formula & space group & case & theory & remark & magnetic moment per atom [μ_B/atom] \\
\hline
CuAg$_2$Co$_5$ & P3m1 & - & PBE & - & 1.00 \\
ReMo$_3$S$_8$ & P$\bar{6}$m2 & biaxially strained by +3% in the (0001) plane & r2SCAN & - & 0.05 \\
iron monoantimonide (FeSb) & Cmcm & biaxially strained by -2.4% in the (001) plane & PBEsol & - & 0.00 \\
Mn$_3$S$_2$Se & I$\bar{4}$m2 & biaxially strained by -1.2% in the (001) plane & LDA & not the ground state & 2.48 \\